First-principles data

compound, space group, case, functional, remark, result
"Mo (110), bare", -, "reaction Ru(EtCp)2 → C14H17Ru* + H* (by C-H scission; Ru(EtCp)2 = bis(ethylcyclopentadienyl)ruthenium) at a full inhibitor layer of butanethiol (bound by BuSH → C4H9S* + ½ H2; 5.9 per nm²), 1.54 nm² surface unit cell", r2SCAN+rVV10, "not checked against measurements; from a constrained structure, not a true saddle; the inhibitors move aside, over an unknown barrier", "transition-state energy (relative to the separated reactants) 4.16 eV; activation barrier (from the adsorbed state) 4.68 eV; shift of the transition-state energy by the inhibitor (inhibited less uninhibited surface, each at its best site) 7.26 eV"
Heusler ScCu2In, Fm-3m, r2SCAN structure, PBEsol + Boltzmann transport with a constant mean free path, not checked against measurements, "transverse orbital magnetoresistance Δρ/ρ (averaged over three axes, with field times mean free path at 100 T nm) 1.0 %; transverse orbital magnetoresistance Δρ/ρ (averaged over three axes, with field times mean free path at 1000 T nm) 44 %; longitudinal orbital magnetoresistance Δρ/ρ (averaged over three axes, with field times mean free path at 100 T nm) 0.57 %; longitudinal orbital magnetoresistance Δρ/ρ (averaged over three axes, with field times mean free path at 1000 T nm) 9.8 %"
bare Ru(0001), -, "C atom (in CH3; bonded to 3 H, and to 3 Ru of the surface) of reacted HfCp2Me2 (split into C11H13Hf (on Ru) and CH3 (on Ru)), coverage 0.99 per nm²", RPBE ΔSCF on r2SCAN+rVV10 geometries, "its lab check passed, but had no case like this; other products may be lower", "core-level C 1s binding energy (from the Fermi level, calibrated to one measured line) 284.32 eV"
SiO2 glass, -, "reaction Si-O + HCl → Si-Cl + H-O of one molecule with one Si-O bond, representative scissile bond of 1.62 Å, attacked Si center 4-fold coordinated by O, departing O 2-fold by Si with a bond angle of 142°", transition-state theory on r2SCAN+rVV10, not checked against measurements; a learned potential made the glass; no tunnelling or back reaction, "log10 of the prefactor in s⁻¹ (including the zero-point term, 900 °C) 11.6"
gaseous SiMeF, -, name: fluoro(methyl)silicon, ωB97M-V without VV10//ωB97X-D3(BJ), -, dipole moment 1.55 D
wolfram, Im-3m, "random substitution of tungsten by phosphorus, concentration of 6.0 per 100 host sites, no thermal vibrations, isotropic average", PBEsol + Kubo-Greenwood, "not checked against measurements; spin-orbit coupling, which is left out, would probably raise it", residual resistivity 59.5 μΩ cm; residual resistivity per defect concentration 9.9 μΩ cm per % of sites
otherwise clean Si(111)-2×2 with adatoms, -, "reaction H* + H* → H2(g) (recombinative desorption) at an adatom and the nearest rest atom (Ge-H and Ge-H), 1.54 nm² cell", HSE06-D3(BJ)//r2SCAN+rVV10, not checked against measurements, "reaction energy (to the separated products) 0.96 eV; reaction energy (to the adsorbed products, before desorption) 1.16 eV"
gas-phase DEA reaction TiOBr + e⁻ → TiO + Br⁻, -, -, PBE0-D3(BJ)//ωB97X-D3(BJ), not checked against measurements, thermochemical threshold energy at 0 K 0.67 eV
the reaction CH3NCH* → CH3NC* + H* on Si/Ti-terminated C54-TiSi2(131) (axes a < b < c), -, -, rev-vdW-DF2, this method missed its lab check, activation barrier from the adsorbed reactant 0.75 eV
La-doped wurtzite AlN with La on 16.7% of cation sites, -, "(0001) thin film, in-plane biaxial strain -1%, one Al40La8N48 quasirandom supercell, homogeneous ferroelectric switching along the path through the planar h-BN-like configuration", HSE06 on r2SCAN+rVV10 geometries, -, computed band gap (at the transition state) 2.75 eV
gaseous C2H, -, name: ethynyl radical, CCSD(T)//ωB97X-D3(BJ), not checked against measurements, vertical ionization energy 11.74 eV; vertical electron affinity 2.87 eV; anion vertical detachment energy 3.01 eV
the reaction WCl5(g) + 9/2 SiH3CH3(g) → WSi2(s) + 5/2 SiCl2(g) + 27/4 H2(g) + 9/2 CH3(g), -, -, optB88-vdW//rev-vdW-DF2, "this method missed its lab check, putting depositions too far uphill", electronic reaction energy 9.28 eV; reaction free energy with each gas at 1 bar (200 °C) 3.41 eV; reaction free energy with each gas at 1 bar (300 °C) 2.36 eV; reaction free energy with each gas at 1 bar (400 °C) 1.30 eV
YSi, Cmcm, Y on Si's site paired with one Si vacancy, RPBE + transition-state theory with r2SCAN vibrations, the same calculation in r2SCAN missed its lab check on diffusion in compounds, log10 of the defect's own diffusion coefficient in cm²/s at 300 °C (along a) -28.6
"Cu (111), bare", -, "reaction TaCl5 → TaCl4* + Cl*, 0.88 nm² surface unit cell", RPBE//r2SCAN+rVV10, r2SCAN+rVV10 missed its lab check on barriers, activation barrier (from the adsorbed state) 0.21 eV; transition-state energy (relative to the separated reactants) 1.13 eV
an isolated pair of neutral H and Lu atoms, -, "lowest electronic state found, relative to the separate atoms", scalar-relativistic r2SCAN, not checked against measurements, interaction energy (0.7 Å apart) 40.81 eV; interaction energy (0.8 Å apart) 24.54 eV; interaction energy (0.9 Å apart) 14.88 eV; interaction energy (1 Å apart) 8.802 eV; interaction energy (1.1 Å apart) 4.785 eV; interaction energy (1.2 Å apart) 2.047 eV
Σ11(113)[1-10] symmetric tilt GB in fcc Rh, -, -, r2SCAN meta-GGA, this method missed its lab check, grain boundary energy 0.516 J/m²; excess volume per area 0.12 Å
beta-trisilicon tetranitride, P6_3/m, "substitutional zinc on the silicon site (Zn_Si), overall spin moment 1 μB when the defect charge is -1, 0 μB when it is -2", HSE06 hybrid DFT, -, mass-weighted displacement ΔQ between the charge states (-1/-2) 1.12 amu^½ Å; largest displacement of an atom between the charge states (-1/-2) 0.09 Å
amorphous In-Zn mixed oxide with a molar In-to-Zn ratio of 1:3, -, "O atom (bonded to 1 In and 3 Zn; 2.99 Å from the defect) at interstitial H (charge +1; as a hydroxyl; nearest metals Zn at 2.4 Å, Zn at 2.5 Å, Zn at 2.6 Å, In at 2.7 Å and Zn at 2.8 Å)", r2SCAN meta-GGA, such values missed their lab check; a learned potential made the glass; includes a lasting rearrangement of the glass, quadrupole coupling C_Q of ¹⁷O -3.17 MHz; field-gradient asymmetry η 0.56
aluminium, Fm-3m, "free-standing (100) slab, 1.79 nm thick,, number of atomic layers: 9, T: 300 K, transport axis: [001]", PBEsol on rescaled r2SCAN geometries, not checked against measurements, ballistic conductance per width (Fermi level shifted by -0.2 eV) 32.1 G₀/nm; ballistic conductance per width (Fermi level shifted by -0.1 eV) 32.6 G₀/nm; ballistic conductance per width (Fermi level shifted by +0.1 eV) 34.8 G₀/nm; ballistic conductance per width (Fermi level shifted by +0.2 eV) 35.6 G₀/nm
melt-quenched amorphous InGaZnO4 (quench rate 3 K/ps), -, "In atom (neighbours O at 2.03, 2.19, 2.24, 2.26, 2.29 and 2.30 Å; nearest metal Zn at 3.21 Å; 2.68 Å from the defect) at interstitial H (charge +1; as a hydroxyl; nearest metals Ga at 2.5 Å, Ga at 2.6 Å, In at 2.6 Å, In at 2.7 Å and In at 2.7 Å)", LAK ΔSCF on r2SCAN geometries, "not checked against measurements; a learned potential made the glass; without the cell's charged background, about 0.2 eV higher per unit of positive charge", core-level In 3d binding-energy shift (relative to its element's mean in the defect-free film) 0.28 eV
"ZrO2:(In,Nb) in the polar Pca2₁ phase, on 3.12% and 3.12% of cation sites respectively", -, "all stresses relaxed to zero, one SQS model Zr30InNbO64, homogeneous (not domain-wall) switching with polar and spacer layers swapped", r2SCAN+rVV10, the band's highest image may be no saddle; another path to the same state is lower, volume per cation site (at the transition state) 36.81 Å³; computed band gap (at the transition state) 4.13 eV
bare (111)-oriented iridium surface, -, "surface Ir atom (bonded to 9 Ir, and to S of the adsorbate; 0.2 Å above the adsorbate-free surface's top heavy atom) beside intact adsorbed SF4, θ = 0.98 nm⁻²", r2SCAN on r2SCAN+rVV10 geometries, "at best metastable, as a reacted form is lower", "Bader charge of Ir (ground state) -0.01 e; Bader charge of Ir (with the core hole, counting its charge) -0.16 e"
gaseous SeO2, -, name: selenium dioxide, CCSD(T)//ωB97X-D3(BJ), not checked against measurements, adiabatic ionization energy 11.73 eV; vertical electron affinity 1.49 eV; anion vertical detachment energy 1.86 eV
first intermediate in the aqueous cleavage of the Si-N bond of SiF3-NH2 (a cluster model of silicon nitride) by HF with H3O⁺, -, "3 further explicit waters, etchant at 1 mol/L, its parts already together, associative path; at this point: adduct", ωB97M-V/SMD//B3LYP-D4, -, Si-N Wiberg bond order (bond to the leaving group) 0.49; intrinsic atomic orbital charge on the central Si 2.08 e; intrinsic atomic orbital charge on the leaving N -0.79 e